Calculated properties

## NaLuS2 (space group R-3m), (11-20) surface, 5.7 Å film
LDA results
mean distance to the closest neighbouring atom: 2.599 angstrom
geometric slab thickness excluding atomic radii: 3.883 angstrom
separation of the closest pair of atoms: 2.509 angstrom

## kyanite (Al$_{2}$SiO$_{5}$), neutral vacancy on the silicon sublattice (site 1 of 2), 32-atom supercell
r²SCAN results
net spin magnetisation per cell: 4 Bohr magnetons